| compound | space group | system | functional | remark | result |
|---|---|---|---|---|---|
| CH3CH2OH adsorbed on the Ru(0001) surface precovered with 9.8 × 10^14 CO/cm² | - | 1.02 nm² cell | r2SCAN+rVV10//rev-vdW-DF2 | the same calculation in rev-vdW-DF2 missed its lab check on clean surfaces | chemisorption or physisorption energy (negative if bound) -1.26 eV; adsorption energy penalty vs. the clean surface (positive = weaker binding) -0.25 eV |
| amorphous Ga2O3 | - | Ga atom (bonded to 6 O; 3.47 Å from the defect) at an O vacancy holding one H (charge +1; as H on metal; the missing O was bonded to 3 Ga; nearest metals Ga at 1.6 Å, Ga at 2.8 Å, Ga at 3.0 Å, Ga at 3.1 Å and Ga at 3.3 Å) | r²SCAN | not checked against measurements; a learned potential made the glass; without the cell's charged background, about 0.2 eV higher per unit of positive charge; with the core hole its sign may differ | ΔE_B(Ga 1s, initial state) with respect to the pristine-film Ga average -0.59 eV; Ga 1s binding energy shift without final-state effects, relative to the same atom in the absence of the defect 0.01 eV |
| reaction NiCp(NO)* → Ni(Cp)* + NO* on Ni-terminated δ-Ni2Si(100) (axes b < a < c) precovered with 7.6 H per nm² | - | 1.05 nm² cell | r2SCAN+rVV10//rev-vdW-DF2 | the same calculation in rev-vdW-DF2 missed its lab check on clean surfaces' barriers; the layer rearranges into a higher form than its reference, and a lower one may exist | activation energy (E_a) relative to the adsorbed reactant state 0.57 eV; E_TS relative to the gas-phase reactant -2.12 eV; transition-state destabilization relative to the clean surface, both energies referenced to the gas (positive = less stable) 0.48 eV |
| clean surface of Al2O3 in the amorphous phase | - | surface O atom (bonded to H and 2 Al; donating an H bond to O; 0.2 Å below the adsorbate-free surface's top heavy atom) beside reacted EtOH (split into C2H5O (on Al) and H (on O)), coverage 0.90 per nm² | PBEsol ΔSCF on r2SCAN+rVV10 geometries | one small patch, and a learned potential made the glass; other products may be lower | O 1s BE (vs. E_vac of the adsorbate-free surface, one-point calibration to experiment) 537.59 eV; O 1s core-level shift with respect to the substrate line 0.70 eV |
| cubic AlOs | Pm-3m | freestanding [110]-oriented nanowire, 0.45 nm in diameter,, 5 atoms per repeat, as Al3Os2, 300 K, current along the wire | r²SCAN | not checked against measurements; partly reconstructed from the ideal cut; magnetic here, unlike the bulk, perhaps spuriously | ballistic conductance G_b 0.994 G₀; ballistic conductance per unit cross-sectional area 0.485 ×10¹⁵ S/m²; ballistic conductance per unit area relative to bulk 0.357; fraction of bulk conductivity at the same constant scattering time 0.311; majority-spin ballistic conductance fraction G_maj/(G_maj + G_min) 100 % |
| amorphous SiO2 with a free OH density of 1.4 nm⁻² | - | etch step (*O)SiF3 + HCl(g) → *OH + SiClF3(g) (HCl breaking the last Si-O back bond; once the site has reacted with 2 HF), at the Si that starts bonded to F at 1.56, F at 1.57, F at 1.58 and O at 1.59 Å, whose 1.59 Å bond breaks, 1.45 nm² cell | HSE06-D3(BJ)//r2SCAN+rVV10 with a ωB97M-V cluster correction | not checked against measurements; one patch of a glass that a learned potential made; one site of one small amorphous model; the surface is metastable, as it has a lower form | initial-state adsorption energy E_ad (negative for binding) -0.38 eV; net energy change from isolated reactants to isolated products 0.63 eV; energy of reaction from infinitely separated reactants to surface-bound products prior to desorption 0.10 eV; E_des of the gaseous product 0.53 eV |
| baddeleyite (O2Zr) | - | H_i-Sr_Zr pair, charge -1, atom: Sr with 7 O at 2.29 to 2.46 Å, part of the defect | HSE06 ΔSCF on r2SCAN geometries | such values missed their lab check, which had only other elements | ΔE_B(Sr 3d) relative to Sr_Zr (q = -2) 0.34 eV |
| near-surface N migration away from the bulk at stepped Ir(211) | - | the most weakly bound atom of an adsorbed layer of 5.5 N atoms/nm² (4 per cell), with the others left on the surface, from its most stable site up to 2.15 Å deep to that on the surface | rev-vdW-DF2 + harmonic transition-state theory | not checked against measurements | decadic logarithm of the 200 °C rate coefficient in s⁻¹ 9.5; decadic logarithm of the 300 °C rate coefficient in s⁻¹ 10.1; decadic logarithm of the 400 °C rate coefficient in s⁻¹ 10.6 |
| hexagonal NbSi2 | P6_222 | interstitial Ge diffusion | r²SCAN | not checked against measurements | migration barrier E_m (∥ [001]) 0.90 eV; barrier to long-range 3D migration 1.27 eV; dissolution energy of Ge at the rate-limiting saddle point (reference: bulk germanium) 4.55 eV; ΔE (true interstitial − most stable form, on a host atom's site) 0.38 eV; direct interstitial hopping barrier (no intermediate substitutional configuration) 1.70 eV |
| amorphous In-Ga-Zn oxide (In:Ga:Zn = 10:1:1) | - | O atom (bonded to 4 In; to 3 In without the defect; 3.73 Å from the defect) at two interstitial H from a split H2 (charge 0; as one H on metal and a hydroxyl; the metals nearest to either H are In at 1.9 Å, In at 2.0 Å, In at 2.5 Å, In at 2.6 Å and In at 2.7 Å) | LAK on r2SCAN geometries | such values missed their lab check; a learned potential made the glass | ¹⁷O quadrupole coupling constant (C_Q) 3.19 MHz |
| 4H-CSi | P6_3mc | pair made of the C self-interstitial and vanadium replacing Si, 4H polytype, charge 0, spin 1/2, on the quasi-cubic site of Si, about Cs symmetry, nucleus: Si with 4 C at 1.86 to 1.90 Å, 2.96 Å from the atom with the most spin, mean of 2 alike | HSE | - | N↑ − N↓ in the atom's Voronoi cell 0.010 electrons; s-orbital spin population in the atom's PAW sphere 0.003 electrons; site-projected net spin of p character (PAW sphere) 0.005 electrons; integrated d spin density inside the atomic PAW sphere 0.001 electrons |
| TaC | Fm-3m | Hf on Ta's site, rich limits set by the pure elements or spontaneous vacancies, ignoring other compounds | PBEsol on r2SCAN geometries | not checked against measurements | dissolution energy of Hf from bulk Hf (Ta-rich) -1.80 eV; dissolution energy of Hf from bulk Hf (C-rich) -2.23 eV |